Simulation summary

orthorhombic Mo3C2 (Cmcm) | HISS | DOS near EF (about ±0.2 eV): 0.272 states/eV per atom